A (101̄0)-oriented surface of CaMgAu₂ intermetallic [R3̄m] (9.4-Å-thick slab) was studied in r²SCAN, where its workfunction equals 3.26 eV.

Within HSE, a slab model of the (100) surface of SrRhZn intermetallic (thickness: approx. 9 Å, indexing: ordered cell, substitution: Co for outermost Rh) is found to have a workfunction of 2.94 eV.

A (0001)-oriented surface of hexagonal close-packed Sn (5.3-Å-thick slab) was studied in HSE, where its workfunction equals 4.21 eV. Experimentally, Sn (phase not stated) has a work function of 4.42 eV (polycrystal, less well substantiated, contact potential difference).

Within vdW-DF2, a (010)-oriented surface of Y₃FeAg intermetallic [P2₁/m] (7.6-Å-thick slab) is found to have a workfunction of 2.34 eV.

Within GGA-PBEsol, a (110)-oriented surface of ZrAuGa intermetallic [F4̄3m] (8.8-Å-thick slab) is found to have a workfunction of 3.94 eV.

Within GGA-PBEsol, a (101̄0)-oriented surface of Au₅Al intermetallic [P6̄2m] (17.2-Å-thick slab) is found to have a workfunction of 4.97 eV.

A (110)-oriented surface of TaTcIrAl intermetallic [F4̄3m] (6.5-Å-thick slab) was studied in GGA-PBEsol, where its workfunction equals 4.73 eV.

Within r²SCAN, the (110) surface of Ag3Cu2 [P4mm] (4.0 Å film) (remark: doubtful) is found to have a workfunction of 4.48 eV.

Within GGA-PBEsol, a (100)-oriented surface of SrCa₂Zn₂ intermetallic [I4/mmm] (9.8-Å-thick slab) is found to have a workfunction of 2.80 eV.

Within r2SCAN+SOC, a (101̄0)-oriented surface of Y₂RuIn₃ intermetallic [P6₃/mmc] (10.0-Å-thick slab) is found to have a workfunction of 3.45 eV.

A (100)-oriented surface of Ag₄Cu₃ intermetallic [I4mm] (4.2-Å-thick slab) was studied in r2SCAN+SOC (remark: doubtful), where its workfunction equals 4.16 eV.

A slab model of the (100) surface of rhodium arsenide RhAs (approx. thickness 11 Å, Sb instead of the outermost As) was studied in r²SCAN, where its workfunction equals 4.67 eV.